Relaxed structures from a DFT study of Mg on Si's site next to interstitial O in Si3N4 (P63/m)

They can include metastable forms, forms that only their symmetry keeps from distorting, and reference structures, such as a clean host or a free molecule. Many lattices were held, and may come from another functional. Learned potentials proposed many of the starting structures, and made any amorphous part.

A supercell with the defect (1 Mg, 96 N, 1 O and 71 Si atoms, charge -1, net moment 1 μB), relaxed in HSE06:
169
Lattice="0 -13.173 0 11.4082 -6.5865 0 -3.8027 6.5865 11.6245" pbc="T T T"
N 8.645 -15.376 0.719
Si 5.438 -14.735 0.722
Si 10.031 -14.343 0.718
Mg 2.668 -14.141 0.727
N 5.174 -12.989 0.726
N 1.412 -11.175 0.729
N 8.976 -11.209 0.721
Si -0.182 -10.515 0.728
Si 7.38 -10.516 0.725
N 0.004 -8.788 0.725
N 7.599 -8.802 0.731
N 4.82 -8.714 0.735
Si 1.59 -8.108 0.731
Si 9.187 -8.134 0.728
Si 6.241 -7.739 0.737
N 1.396 -6.381 0.728
N 9.026 -6.405 0.728
N 5.194 -4.755 0.732
Si 3.655 -3.956 0.729
N 3.983 -2.348 0.723
N 0.748 -2.08 0.728
O 0.427 -0.775 0.725
N 10.405 -17.593 2.184
Si 7.838 -15.863 2.177
N 6.29 -15.117 2.193
N 9.986 -13.384 2.163
Si 5.15 -12.025 2.179
Si 9.803 -11.665 2.171
Si 2.225 -11.61 2.23
N 6.58 -11.015 2.175
N 3.821 -10.926 2.182
Si 4.021 -9.23 2.182
N 9.977 -8.608 2.215
N 2.432 -8.531 2.184
N 6.242 -6.813 2.204
Si 1.393 -5.44 2.183
Si 9.006 -5.446 2.181
Si 6.035 -5.096 2.187
N -0.002 -4.408 2.182
N 2.781 -4.415 2.175
N 7.623 -4.407 2.18
Si 0.146 -2.709 2.287
N 2.481 -13.236 2.411
N 8.644 -15.37 3.63
Si 5.4 -14.688 3.621
Si 10.022 -14.323 3.617
N 5.239 -12.963 3.64
N 8.975 -11.209 3.623
Si -0.215 -10.479 3.644
Si 7.383 -10.514 3.628
N -0.008 -8.764 3.624
N 4.816 -8.742 3.643
Si 1.589 -8.107 3.637
N 1.404 -6.38 3.637
N 9.021 -6.39 3.642
N 5.177 -4.623 3.624
Si 3.593 -3.895 3.623
N 1.381 -11.107 3.678
N 7.593 -8.799 3.662
Si 9.173 -8.116 3.66
Si 6.228 -7.749 3.652
N 1.018 -2.171 3.667
N 3.805 -2.186 3.66
Si 2.432 -1.108 3.678
Si 5.181 -12.019 5.084
Si 2.202 -11.647 5.103
N 3.801 -10.978 5.094
N 6.582 -10.996 5.087
Si 4.009 -9.263 5.086
N 2.431 -8.545 5.089
N -1.421 -6.785 5.057
N 6.198 -6.789 5.095
Si 1.381 -5.428 5.086
Si 8.987 -5.432 5.089
Si -1.596 -5.062 5.078
Si 6.008 -5.065 5.081
N -0.003 -4.388 5.087
N 2.784 -4.408 5.08
N 7.601 -4.397 5.08
Si 0.212 -2.67 5.119
Si 7.814 -2.682 5.07
N -1.379 -1.972 5.105
N 6.233 -1.973 5.079
N -1.024 2.179 5.095
N 2.368 -0.198 5.16
N 8.625 -15.358 6.513
N 5.216 -12.969 6.538
N 8.977 -11.187 6.522
Si -0.213 -10.492 6.548
Si 7.391 -10.493 6.536
N -0.004 -8.777 6.519
N 4.822 -8.763 6.536
Si 1.59 -8.105 6.539
Si -1.387 -7.739 6.5
Si 6.22 -7.739 6.543
N 1.407 -6.379 6.535
N 9.013 -6.377 6.545
N 5.172 -4.612 6.534
Si 3.585 -3.907 6.535
N 3.798 -2.193 6.548
Si 5.39 -1.522 6.525
N 1.372 -11.19 6.563
N 7.601 -8.776 6.551
Si 9.194 -8.103 6.554
N 1.018 -2.183 6.569
Si 2.415 -1.152 6.576
N -1.436 -6.786 7.917
Si 5.184 -12.02 7.99
N 3.801 -10.981 7.995
N 6.58 -10.993 7.987
Si 4.013 -9.265 7.987
N 2.433 -8.555 7.986
N 6.186 -6.785 7.989
Si 1.377 -5.435 7.991
Si -1.603 -5.063 7.982
Si 6.009 -5.061 7.985
N -0.004 -4.395 7.995
N 2.78 -4.414 7.985
N 7.602 -4.387 7.986
Si 0.204 -2.681 8.013
Si 7.817 -2.669 7.962
N -1.373 -1.959 8.001
N 6.225 -1.977 7.976
N 2.396 -0.201 8.019
Si -2.42 1.161 7.996
Si 2.206 1.523 8.008
N -1.019 2.18 8.003
Si 7.389 -10.478 9.437
N 0.004 -8.772 9.413
N 4.841 -8.78 9.43
N 7.596 -8.762 9.448
Si 1.599 -8.102 9.447
Si -1.369 -7.696 9.399
Si 6.218 -7.735 9.438
N 1.435 -6.377 9.435
N 5.172 -4.625 9.44
N -2.424 -4.52 9.406
Si 3.579 -3.929 9.445
N 3.789 -2.214 9.428
Si 5.369 -1.531 9.419
N -2.4 0.207 9.443
N 5.22 0.196 9.439
N -2.785 4.416 9.414
N 1.013 -2.159 9.453
Si -2.215 -1.519 9.451
Si 2.424 -1.163 9.452
N 1.376 1.967 9.467
Si -0.208 2.692 9.46
N -1.322 -6.65 10.667
Si 7.751 -2.709 10.793
Si 5.204 -12.033 10.899
N 3.821 -10.993 10.896
N 6.601 -11.006 10.896
Si 4.036 -9.276 10.885
N 2.488 -8.53 10.875
N 6.183 -6.797 10.895
Si 1.346 -5.439 10.897
Si 6 -5.079 10.894
Si -1.579 -5.024 10.852
N 2.777 -4.43 10.898
N 7.603 -4.409 10.893
N 0.017 -4.34 10.905
Si 0.217 -2.645 10.912
N 6.173 -2.023 10.865
N -1.371 -1.945 10.903
N 2.44 -0.226 10.897
Si -2.41 1.148 10.898
Si 2.233 1.491 10.902
N -1.022 2.171 10.907
